{"compound": "BaNiGe", "space_group": "Pnma", "system": "interstitial Ar", "method": "r²SCAN", "binding energy of one added Ar atom [eV]": -2.64, "volume that one added Ar atom takes up [Å³]": 31.4, "change of the cell's net moment with one Ar atom added [μB]": 0.89}
{"compound": "Hg2BeTe3", "space_group": "Cmc2_1, orthorhombic", "system": "Ar interstitial defect", "method": "r2SCAN+rVV10", "binding energy of one added Ar atom [eV]": -1.87, "volume that one added Ar atom takes up [Å³]": 24.1, "change of the cell's net moment with one Ar atom added [μB]": 0.00}